Simulation summary

Formula; System; Method; Remark; QCC C_Q for Zn-67 [MHz]; EFG tensor asymmetry
InGaZnO4 (amorphous, quench rate = 3 K/ps); "Zn atom (bonded to 4 O; 3.96 Å from the defect) at an O vacancy holding one H (charge -1; as H on metal; the missing O was bonded to 3 In; nearest metals In at 1.9 Å, In at 1.9 Å, In at 2.0 Å, Zn at 2.9 Å and Ga at 3.5 Å)"; r2SCAN; "such values missed their lab check; a learned potential made the glass; metals trap two of the electrons, and in HSE06 such forms are almost never as stable as charge +1; includes a lasting rearrangement of the glass"; 20.0; 0.79